| formula | space group | method | density-of-states mass of the holes in HSE06 [mₑ] |
|---|---|---|---|
| ordered Cd₀.₁₂₅Zn₀.₈₇₅Se | F4̄3m, no. 216 | HSE06 with spin-orbit coupling where it matters, at 300 K | 1.09 |
| B₂AsP | I4̄2d, no. 122 | HSE06 with spin-orbit coupling where it matters, at 300 K | 0.61 |
| CdIn₂GeN₄ | I4̄2m, no. 121 | HSE06 with spin-orbit coupling where it matters, at 300 K | 1.19 |
| TlIn₃Se₄ | I422, no. 97 | HSE06 with spin-orbit coupling where it matters, at 300 K | 0.56 |
| Zn2AsI | I-42d | HSE06 with spin-orbit coupling where it matters, at 300 K | 0.45 |
| BaCdO₂ | Pnma, no. 62 | HSE06 with spin-orbit coupling where it matters, at 300 K | 3.48 |
| Ca2CdAs2 | Cm | HSE06 with spin-orbit coupling where it matters, at 300 K | 0.36 |
| chalcopyrite MgGeAs₂ | - | HSE06 with spin-orbit coupling where it matters, at 300 K | 0.31 |
| Cd4TeSe3 | Pmm2 | HSE06 with spin-orbit coupling where it matters, at 300 K | 0.56 |